Calculated properties

In5BAs6 in Pm, No. 6
functional: r²SCAN
589 nm reflectivity: 37.19 %
optical constant n at 589 nm: 3.791
extinction coefficient κ (λ = 589 nm): 1.090
optical constant n at 193 nm: 1.257
extinction coefficient κ (λ = 193 nm): 2.486

Nb3AlC in Cmcm, No. 63
functional: r²SCAN
589 nm reflectivity: 52.71 %
optical constant n at 589 nm: 3.542
extinction coefficient κ (λ = 589 nm): 3.054
optical constant n at 193 nm: 1.940
extinction coefficient κ (λ = 193 nm): 2.150